With r²SCAN+rVV10, we obtain for Hf0.5Zr0.5O2 in the monoclinic P21/c phase, Y substituting on 6.25% of cation sites and H on 3.12% of anion sites (zero stress, one Hf15Zr15Y2O62H2 special quasirandom structure (SQS)) a mean Bader charge of Y of 2.22 e, a mean Bader charge of Hf of 2.72 e, a mean Bader charge of Zr of 2.68 e, a mean Bader charge of O of -1.35 e and a mean Bader charge of H of -0.64 e.